Simulation summary

| Formula | Symmetry | Theory | Remark | Bulk/shear modulus ratio | Longitudinal speed of sound [km s⁻¹] | S-wave velocity VS [km s⁻¹] | Mean sound velocity vm [km s⁻¹] | Debye temperature θD [K] | Theoretical minimum κL [W m-1 K-1] |
|---|---|---|---|---|---|---|---|---|---|
| V2IrPd3 | Pmm2 | r2SCAN meta-GGA | metallic, and in good metals electrons carry most of the heat | 2.51 | 5.13 | 2.62 | 2.93 | 360 | 0.98 |